Calculated properties

r²SCAN run on RhC6N6H3 (P-31m), +1.2% isotropic strain within the (0001) plane finished: orientationally averaged effective hole mass (harmonic average) = 2.872 m_e, elastic strain energy = 0.198 meV atom⁻¹, mean in-plane stress σ∥ (positive = tensile) = 0.192 GPa
GGA-PBEsol run on intermetallic RhPtAg2Al4 (P4mm) finished: volume = 14.8 Å^3/atom
LDA run on zirconium gallium phosphide (Zr6GaP2) (P-62m) finished: density of electronic states g(E) within roughly 0.2 eV on either side of the Fermi level = 0.398 states/eV per atom
r²SCAN run on hcp Ni (P63/mmc) finished: net magnetization = 0.73 μ_B/atom [measured: Ni (fcc, Fm-3m): saturation moment per atom = 0.61 μB (298 K)]